[hybrid DFT (HSE06)] Nd4O4Se3 [Amm2, #38], conduction-band electrons: Seebeck coefficient α for a doping density of 1e+18/cm³ at 300 K = -453 μV K⁻¹, Seebeck coefficient α for a doping density of 1e+19/cm³ at 300 K = -262 μV K⁻¹, Seebeck coefficient α for a doping density of 1e+20/cm³ at 300 K = -116 μV K⁻¹, Seebeck coefficient α for a doping density of 1e+21/cm³ at 300 K = -33 μV K⁻¹